{"compound": "Co8Sn", "space_group": "No. 139", "method": "DFT-r2SCAN", "magnetic moment per atom [μ_B/atom]": 1.57}
{"compound": "Cs2NiCl5", "space_group": "No. 107", "method": "DFT-PBEsol", "magnetic moment per atom [μ_B/atom]": 0.12}
{"compound": "Ta6Cr5Mn", "space_group": "Immm", "system": "(001) surface, 6.5 Å film", "method": "rMS-RPBEl", "magnetic moment per atom [μ_B/atom]": 0.71}
{"compound": "Mn3Sb", "system": "(111) film, about 9 Å thick, with Ni for the outermost Mn", "method": "DFT-r2SCAN", "magnetic moment per atom [μ_B/atom]": 1.41}
{"compound": "rutile VO2", "method": "DFT-r2SCAN", "magnetic moment per atom [μ_B/atom]": 0.33}
{"compound": "Cs2RbFeF6", "space_group": "No. 225", "method": "DFT-r2SCAN", "magnetic moment per atom [μ_B/atom]": 0.50}
{"compound": "Co6CuAg", "space_group": "Pmm2", "method": "DFT-PBEsol", "magnetic moment per atom [μ_B/atom]": 1.26}
{"compound": "Mn2Ga5", "space_group": "No. 127", "system": "(100) surface plane, 13.0 Å film", "method": "BEEF-vdW", "magnetic moment per atom [μ_B/atom]": 0.71}
{"compound": "InCrO3", "space_group": "No. 148", "system": "(10-11) surface plane, 8.6 Å film", "method": "HISS", "magnetic moment per atom [μ_B/atom]": 0.40}
{"compound": "MnFe2Ni2", "space_group": "No. 166", "method": "HISS", "magnetic moment per atom [μ_B/atom]": 2.37}
{"compound": "Co4Pt5Ni4", "space_group": "No. 87", "method": "optPBE-vdW", "magnetic moment per atom [μ_B/atom]": 0.87}
{"compound": "MnCuO2", "space_group": "I4122", "method": "LDA+U", "magnetic moment per atom [μ_B/atom]": 1.00}
{"compound": "EuAl2Ge2", "space_group": "No. 164", "system": "(11-20) surface plane, 6.3 Å film", "method": "DFT-PBEsol", "magnetic moment per atom [μ_B/atom]": 1.39}
{"compound": "CrBr2", "space_group": "No. 136", "system": "(001) surface plane, 9.4 Å film", "method": "DFT-PBEsol", "magnetic moment per atom [μ_B/atom]": 1.33}
{"compound": "CuMnNiGeO6", "space_group": "No. 146", "method": "DFT-HSE06", "remark": "not the ground state", "magnetic moment per atom [μ_B/atom]": 0.60}
{"compound": "Mn3Ir", "space_group": "Pm-3m", "system": "(111) surface, 4.1 Å film", "method": "DFT-PBEsol", "remark": "doubtful: the cells may be in different spin or electronic states, so their differences needn't come from the stated change", "magnetic moment per atom [μ_B/atom]": 0.00}
{"compound": "AlVNb2O8", "space_group": "Cm", "method": "DFT-HSE06", "magnetic moment per atom [μ_B/atom]": 0.17}
{"compound": "Pt4Ni5", "space_group": "No. 139", "system": "(100) surface plane, 7.8 Å film", "method": "DFT-r2SCAN", "magnetic moment per atom [μ_B/atom]": 0.66}
{"compound": "Fe3Co8Pd2", "space_group": "No. 12", "method": "DFT-r2SCAN", "magnetic moment per atom [μ_B/atom]": 1.81}
{"compound": "Co4PdNi", "space_group": "No. 187", "system": "(11-20) surface plane, 3.8 Å film", "method": "DFT-r2SCAN", "magnetic moment per atom [μ_B/atom]": 1.52}
{"compound": "wolframite-type FeMoO4", "system": "(001) surface plane, 9.8 Å film", "method": "DFT-PBEsol", "magnetic moment per atom [μ_B/atom]": 0.67}
{"compound": "SrPbCrReO6", "space_group": "No. 216", "method": "LDA+U", "remark": "doubtful", "magnetic moment per atom [μ_B/atom]": 0.10}
{"compound": "FeCu4Se3S", "space_group": "No. 8", "method": "DFT-PBEsol", "magnetic moment per atom [μ_B/atom]": 0.44}
{"compound": "Cs2MgMnF6", "space_group": "No. 123", "method": "RS-DDH", "magnetic moment per atom [μ_B/atom]": 0.50}